Calculated properties

formula & symmetry & functional & bulk modulus [GPa] \\
\hline
Pm8Al3N6 & P-3m1 & DFT-r2SCAN & 112 \\
C4H & P-3m1 & r2SCAN+rVV10 & 146 \\
In4Ga3O9(AsO4) & R-3 & r2SCAN+rVV10 & 126 \\
CdSb2O6 & P42/mnm & DFT-r2SCAN & 186 \\
CdNiGe2O6 & C2/c & DFT-r2SCAN & 127 \\
Ta4Ga2C (tantalum gallium carbide) & Pbam & DFT-r2SCAN & 201 \\
Ca3Hf7C5O3N2 & P4/mmm & DFT-r2SCAN & 195 \\
Co4B6O13 & I-43m & r2SCAN+U & 197 \\
Cs3Y15Sn4Se14 (cesium yttrium tin selenide) & P-1 & DFT-r2SCAN & 55 \\
1T-SiTe2 & P-3m1 & r2SCAN+D4 & 31 \\
Zr3Al4C6 & R-3m & DFT-r2SCAN & 199 \\
MgFeO2 (magnesium iron oxide) & Pmmn & r2SCAN+U & 173 \\